Simulation summary

compound; symmetry; case; functional; result
intermetallic Zr3Sn; No. 63; on the lattice of Ti3Sn; GGA-PBEsol; density of states within about 0.2 eV of the Fermi energy 0.599 states/eV per atom
platinum; No. 229; -; LDA (VWN); "density of states within about 0.2 eV of the Fermi energy 0.972 states/eV per atom; average Fermi velocity 6.741 10⁵ m/s"